How well do first-principles methods describe double perovskite Ca2FeSbO6?

Néel temperature. Calculations give 19 K with r²SCAN+U. In the lab it is 31 K.